Computed values

When the etch step (*O)3SiH + H2O(g) → (*O)2SiH(OH) + *OH (H2O breaking the Si-O back bond) on α-cristobalite SiO2(101) with 4.9 Si-H per nm² (1.63 nm² cell) is calculated with r2SCAN+rVV10 (remark: not checked against measurements), the binding energy of the reactant to the surface (negative if bound) is -0.28 eV, the relative energy of the product (separated reactants = 0) is 0.45 eV and the ΔEr for the best of the sites examined (separated reactants to product) is -0.07 eV.

We ran RPBE//rev-vdW-DF2 on adsorbed CHCHCCHO on Ir(100) (remark: the same calculation in rev-vdW-DF2 missed its lab check) and found that its energy of formation from CH4(g), H2O(g) and H2(g) is 4.93 eV.

When the recoil ejection of HfF from the surface of reconstructed F-terminated amorphous HfO2 (outward-normal kick to the whole HfF group incl. shared ligands, 4 Hf-O, 2 Hf-F and 1 F-Hf bonds to the surface, Hf 3.49 Å below the highest atom, 1.19 nm² cell, 0 K, one trajectory, 26.12 eV recoil, departing fragment = kicked atoms plus ligands that stayed on them, minus any that broke away) is calculated with r2SCAN molecular dynamics (remark: a learned potential made the glass), the sphere-projected magnetic moment of the leaving fragment at 97.76 fs is 0.00 μB, the sphere-projected magnetic moment of the leaving fragment at 117.91 fs is 0.00 μB, the sphere-projected magnetic moment of the leaving fragment at 138.57 fs is 0.00 μB, the sphere-projected magnetic moment of the leaving fragment at 159.58 fs is 0.00 μB, the sphere-projected magnetic moment of the leaving fragment at 180.8 fs is 0.00 μB and the sphere-projected magnetic moment of the leaving fragment at 204.5 fs is 0.00 μB.

When one excess In atom in hydrogenated a-SiCN at 21 at.% H (Fermi level in the centre of the gap) is calculated with DD-PBE0 on r2SCAN geometries (remark: not checked against measurements; the glass is a bond-switching model; the cell was lower at charge 0, which isn't counted; the guest binds to a flaw of the glass in some cells), the equilibrium charge state is 1 e.

We ran r2SCAN on an H atom (neighbours In at 1.77 Å (which has 5 O), In at 2.15 Å (6 O); nearest O at 2.54 and 2.58 Å) at interstitial H (charge -1; as H on metal; nearest metals In at 1.8 Å, In at 2.1 Å, Ga at 2.7 Å, In at 3.2 Å and Ga at 3.4 Å) in amorphous In-Ga mixed oxide with a molar In-to-Ga ratio of 1:1 (remark: such values missed their lab check, which had only other elements; a learned potential made the glass; usually not the lowest form at this charge; includes a lasting rearrangement of the glass) and found that its ²H QCC (C_Q) is 0.056 MHz and its η (EFG) is 0.28.

When an O atom (bonded to 1 Ga and 2 Zn; 2.92 Å from the defect) at an O vacancy holding one H (charge +1; as H on metal; the missing O was bonded to 4 Zn; nearest metals Zn at 1.6 Å, Zn at 2.0 Å, Zn at 2.1 Å, Zn at 2.9 Å and Zn at 3.5 Å) in amorphous Ga-Zn mixed oxide with a molar Ga-to-Zn ratio of 1:5 is calculated with LAK on r2SCAN geometries (remark: such values missed their lab check; a learned potential made the glass), the NQCC C_Q for ¹⁷O is 5.11 MHz.

We ran RPBE on r2SCAN geometries on solute Y atoms in zirconium [P63/mmc] (remark: the same calculation in r2SCAN missed its lab check on differences between solutes) and found that its activation energy for vacancy-mediated diffusion at equilibrium, referenced to the most stable site is 2.59 eV.

We ran BEEF-vdW on rev-vdW-DF2 geometries on an ordered monolayer of the aminosilane C10H17NSi (O-H* + R-SiMe2(NMe2) → O-SiMe2R* + HNMe2, R = phenyl) on Si(111), with one OH on each top Si atom (grafting density 2.61 molecules/nm², 2 per simulation cell) (remark: not checked against measurements) and found that its monolayer formation energy per molecule from the uncoated substrate and the vapor (negative values favorable) is -0.64 eV.

When C_Ge in diamond-cubic germanium [Fd-3m] (charge-neutral) is calculated with PBEsol (partly with r2SCAN force constants) + T-matrix (remark: not checked against measurements; the host's gap nearly or wholly closes in this functional; sensitive to a small gap between the defect's levels), the lowest phonon scattering resonance frequency (sharp or broad) from phase-shift analysis is 3.5 THz.

We ran HSE06 ΔSCF on an Al atom (bonded to 4 O at 1.74 to 1.84 Å; 2.8 Å from the defect's centre; 2.8 Å into the amorphous Al2O3 from the interface) at an O vacancy (charge +2; 4.3 Å into the amorphous Al2O3 from the interface) in a stack of Al2O3 on (001)-oriented Si (remark: atoms' shifts narrowly missed their lab check; one small model of the interface; includes a wider rearrangement of the stack; an unsure alignment; the frozen core made Al's shifts 12% off in test molecules) and found that its ΔEB(Al 2p) referenced to the average line position inside the a-Al2O3 layer without the defect is 0.40 eV.

We ran r2SCAN+rVV10 on perovskite SrHfO3 with 1 Zn for Sr in 8 formula units (stress-free, space group Pm, pseudocubic axes a ≤ b ≤ c) (remark: this method missed its lab check) and found that its soft-mode frequency (E ∥ a) is 229 cm⁻¹, its soft TO mode frequency for E ∥ b is 190 cm⁻¹, its soft-mode frequency ωs in the c direction is 189 cm⁻¹, its ratio of the soft-mode dielectric strength to the ionic permittivity along a is 0.16, its soft-mode dielectric strength normalised to the sum over all polar phonons (E ∥ b) is 0.14 and its relative weight of the soft mode in the phonon part of the permittivity (E ∥ c) is 0.26.

We ran PBEsol ΔSCF on r2SCAN+rVV10 geometries on a surface Co atom (bonded to 9 Co, and to O of the adsorbate; 0.1 Å below the adsorbate-free surface's top heavy atom; one of 2 alike) beside intact adsorbed MoOCl4 on clean Co(0001) surface (coverage 1.19 × 10¹⁴ cm⁻²) (remark: its lab check passed, but had no case like this; its calibration, in a metal, may not carry over; at best metastable, as a reacted form is lower; about the mean of a spin-split line) and found that its BE(Co 2p3/2) relative to the Fermi edge with single-line experimental calibration is 778.27 eV.

When an O atom (bonded to 2 In and 1 Ga; 2.24 Å from the defect) at an O vacancy (charge +2; the missing O was bonded to 3 In; nearest metals In at 1.8 Å, In at 2.4 Å, In at 2.5 Å, In at 3.2 Å and In at 3.3 Å) in a-InGaZnO (In:Ga:Zn = 10:1:1) is calculated with r2SCAN (remark: such values missed their lab check; a learned potential made the glass), the NQCC C_Q for ¹⁷O is 5.53 MHz and the η (EFG) is 0.51.

When the Mg_In-V_In complex in c-indium(III) oxide (In sites with 6 O ligands, mean bond length 2.18 Å, and 6 O ligands, mean bond length 2.19 Å, net spin moment 0 μB when the charge is -2 and 1 μB when it is -3, metastable geometry at charge -2) is calculated with HISS (remark: one charge is never the lowest (negative U); a lower electronic state was found; the pair isn't bound at some charges; one vibration describes it poorly; from an extrapolated curve; such values missed their lab check), the Huang–Rhys factor S for relaxation in charge state -3 from the geometry of charge state -2 is 130.

When an ordered monolayer of the alcohol C8H18O (R-OH → RO* + ½ H2, R = octyl) on uncoated TiN(100) substrate (grafting density 3.74 molecules/nm², 1 per simulation cell) is calculated with rev-vdW-DF2 (remark: this kind of calculation missed its lab check; such changes were mostly too negative), the change in work function after coating (Δφ) is 0.01 eV.

We ran HSE06 on r2SCAN geometries on an O atom (neighbours Ga at 1.82 Å (which has 4 O), Ga at 1.82 Å (3 O), In at 2.16 Å (6 O); 3.1 Å from the defect) at an O vacancy with one H 2.3 Å away (charge 0; as H on metal; the missing O was bonded to 1 Ga and 2 Zn; the metals nearest to the vacant site are Ga at 1.6 Å, Zn at 2.0 Å, Zn at 2.7 Å, Ga at 3.0 Å and Ga at 3.7 Å) in amorphous InGaZnO4 of low density (5.53 g/cm³) (remark: not checked against measurements; a learned potential made the glass; the structure isn't a minimum in HSE06; it may ionize in a larger cell; this form is never the stable one in HSE06) and found that its ¹⁷O Fermi contact term is -50.8 MHz, its oxygen-17 principal hyperfine parameter A of smallest magnitude is -43.3 MHz, its oxygen-17 principal hyperfine parameter A of intermediate magnitude is -43.5 MHz and its oxygen-17 principal hyperfine parameter A of largest magnitude is -65.7 MHz.